Calculated properties

HSE06 predicts that the tetragonal N4 Ti1 Zr3 (100) surface [I4/mmm] (4.5 Å thick) (remark: doubtful) has a density of states within about 0.2 eV of the Fermi energy of 0.403 states/eV per atom.

r²SCAN+SOC gives tetragonal Ge1 Sc5 Te4 [I4/m] a density of states within about 0.2 eV of the Fermi energy of 0.607 states/eV per atom.